| compound | system | method | remark | result |
|---|---|---|---|---|
| hafnon (HfSiO₄) | Al_Si–N_O complex, charge +3, spin 1/2, about C1 symmetry, nucleus: Hf with 8 O at 2.00 to 2.41 Å, 3.29 Å from the atom with the most spin | HSE06 | - | spin-up minus spin-down electron count in the atom's Voronoi cell 0.015 electrons; integrated s spin density inside the atomic PAW sphere 0.001 electrons; p-projected spin magnetization within the atom's PAW sphere 0.002 electrons; d contribution to the site's PAW-sphere spin magnetisation 0.011 electrons |
| initially bare Si(100), with buckled dimers (p(2×2)), after adsorbing 13.5 I per nm² | reaction I(g) → I(surface), 1.18 nm² cell | rev-vdW-DF2//r²SCAN+rVV10 | r2SCAN+rVV10 missed its lab check on metals; a rebuilt layer, which a real surface needn't reach | coverage-averaged reaction energy, 0 → this coverage -2.08 eV |